* B diffusion into the Ru(10-10) surface, 1.4 B atoms/nm², from its most stable site up to 2.15 Å deep to that 2.15 to 4.3 Å deep: r2SCAN+rVV10 on rescaled rev-vdW-DF2 geometries (remark: not checked against measurements; a host atom moved far off its site) overall ΔE‡ (no ZPE correction) 2.62 eV